Computed values

Al2CoRu(110) surface (space group P4/mmm), film 8.2 angstroms in thickness | LDA | N(E) within ~0.2 eV of EF: 0.976 states/eV per atom
AuSr2C (space group Cmcm) | LDA | N(E) within ~0.2 eV of EF: 0.704 states/eV per atom
CdI2-type FeBr2 (space group P-3m1), sheet, 5 layers | r²SCAN | net magnetic moment μ: 1.33 μB per atom
AlBN2(11-20) surface (space group P3m1), film 5.7 angstroms in thickness | HSE06@PBE | calculated minimum vertical band gap: 3.560 eV
AlInScN3(11-20) surface (space group P3m1), film 7.8 angstroms in thickness | GGA-PBEsol | valence band maximum below the vacuum level: 4.11 eV
lead(II) sulfite (space group P2_1/m) | LDA (remark: doubtful: it includes the strain energy of another functional's geometry) | E_form: -1.57 eV atom⁻¹; vs measured: PbSO3 (phase not stated): formation enthalpy -669.9 kJ/mol (298 K)
ordered Sn0.125Ge0.625Si0.25 (space group P3m1), neutral germanium vacancy (site 2 of 5), 32 atoms per supercell | GFN1-xTB (tight binding) | N(E) within ~0.4 eV of EF: 0.102 states/eV per atom
NbW3S4Se4 (space group R3m) | PBE+D3(BJ) | atomic volume: 18.6 Å³ per atom
MgCd2SeTe2 (space group P3m1) | r²SCAN | calculated band gap Eg: 1.38 eV
c-silicon | PBEsol0 | calculated maximum gap around the Fermi energy: 1.955 eV | calculated HOMO-LUMO gap: 1.955 eV; vs measured: band gap 1.11 eV (diamond, 298 K)
ZrTiSrBaO6 (space group F-43m) | GGA-PBEsol | calculated maximum gap around the Fermi energy: 2.356 eV | calculated HOMO-LUMO gap: 2.356 eV
NbTiSi4 (space group F222) | GGA-PBEsol | atomic volume: 14.1 Å³ per atom
MoReS4, sheet, under +1.6% of biaxial strain in its plane | GGA-PBE | work function Φ: 4.39 eV
Ti2CO(10-10) surface (space group R-3m), film 3.5 angstroms in thickness | GGA-PBEsol | ⟨dNN⟩: 1.973 Å | distance between the top and bottom atomic planes of the slab: 4.179 Å | shortest nearest-neighbor distance: 1.878 Å
wurtzite InP (space group P63mc), (10-10) surface, 3.6 Å film | PBE+D3(BJ) (remark: doubtful: it includes the strain energy of another functional's geometry) | surface formation energy: 0.63 J/m^2; vs measured: InP (F-43m): surface energy 0.86 J/m² ((110) face, fracture surface energy)
TiNbO4 (space group Imm2) | revTPSS (remark: doubtful: it includes the strain energy of another functional's geometry) | E_form: -2.66 eV atom⁻¹